1. SiH3(NMe2) adsorbed on Ge(100)-(2×1), with one SH and one H on each dimer, and every SH on the same side of the row, coverage 0.78 per nm², intact: r2SCAN+rVV10 (remark: at best metastable, as a reacted form is lower in r2SCAN+rVV10) shortest nonbonded Si···S distance between adsorbate Si and surface S 3.60 Å